Calculated properties

r²SCAN predicts that orthorhombic ScGe (space group Cmcm) has a shear elastic modulus of 64 GPa and an E-modulus of 157 GPa.
the study of adsorption in HSE06+D4 (starting from r2SCAN's structures) gives tetragonal TaHfC2 (110) (space group P4/mmm) a ΔE_H* (HSE06+D4) of 0.01 eV, a ΔE_N* (HSE06+D4) of 0.20 eV and a HSE06-D4 adsorption energy of H relative to that of N of -0.20 eV.
r²SCAN gives triclinic ZrMg4N4 (space group P-1) a ΔHf of -1.11 eV atom⁻¹.
r2SCAN+rVV10 gives monoclinic CuRh4MnBa4 (space group P2/m) a ΔHf of -0.18 eV atom⁻¹.
HSE predicts that monoclinic TiGe2O6 (space group C2) has a ΔHf of -2.17 eV atom⁻¹.
HSE gives monoclinic Al2Cu2Se3S (space group C2) a cell volume per atom of 21.1 Å^3/atom.
DFT-LDA gives monoclinic PtIrOsMo (space group P2/m) a density of 19.69 g cm⁻³ and a DOS at the Fermi level of 0.70 per eV per atom.
r²SCAN gives orthorhombic FeVB6 (space group Pmn2_1) a magnetic moment of 0.00 μB/atom.
r²SCAN predicts that GeTa2V7S18 (space group P-3m1) has a ΔHf of -1.03 eV atom⁻¹.
r²SCAN predicts that the (111) surface of YPd2Sn (space group Fm-3m) has a γ_surf of 1.25 J/m^2.
r2SCAN+rVV10 predicts that monoclinic La10C2O3N5 (space group C2/m) has a density of 6.87 g cm⁻³, an energy relative to competing phases of 49 meV atom⁻¹, a cohesive energy of the solid of 6.32 eV atom⁻¹ and a DOS at the Fermi level of 0.13 per eV per atom.
r²SCAN gives tetragonal TlIrTi2 (space group I4/mmm) an incompressibility of 124 GPa.